First-principles data

compound  space group  functional  mean atomic volume [Å3/atom]
Y2Zn5In  Cmcm  DFT-r2SCAN  19.5